First-principles data

Task: estimate the HSE06@PBE result for MgZnSe2 (No. 31).
Answer: computed bandgap energy 2.91 eV

Task: estimate the HSE06 result for ceria (CeO2) (Fm-3m) (+4.5% uniaxial strain along [111]).
Answer: computed bandgap energy 3.42 eV
As measured, unstrained CeO2 (cubic, Fm-3m) has a band gap of 3.2 eV.

Q: What does HSE03 give for Ge3CO8 (No. 5) (keeping the Si3CO8 lattice)?
A: The computed bandgap energy is 5.14 eV.

Task: estimate the PBEsol result for MgZn (No. 194).
Answer: computed bandgap energy 0.00 eV
Experimentally, MgZn (phase not stated) has a band gap of 0 eV (metallic, no gap).

Task: estimate the PBE result for Mg2SnGeN4 (No. 7) ((100) plane strained biaxially by +1.5%, remaining dimensions unchanged).
Answer: computed bandgap energy 1.51 eV

Q: What does r²SCAN give for YCo3 (No. 166) (biaxial ε_∥ = -2.4%, (0001) plane)?
A: The computed bandgap energy is 0.00 eV.

Q: What does optB88-vdW give for YSc2Ga2N5 (No. 166) (keeping the YSc2In2N5 lattice)?
A: The computed bandgap energy is 1.13 eV.

Task: estimate the HSEsol result for NaGeNO (No. 29).
Answer: computed bandgap energy 4.41 eV

Q: What does PBEsol give for V2GaN (P63/mmc)?
A: The computed bandgap energy is 0.00 eV.

Task: estimate the PBE0 result for In3AlSb4 (No. 25) (biaxial ε_∥ = -0.75%, (100) plane).
Answer: computed bandgap energy 1.49 eV

Q: What does PBE give for a 2D form of SnPtS4?
A: The computed bandgap energy is 1.26 eV.

Task: estimate the HSE06 result for Ge2BiSbTe5 (No. 8) (remark: doubtful: the gap is so narrow that the bands may be crossed or inverted).
Answer: computed bandgap energy 0.11 eV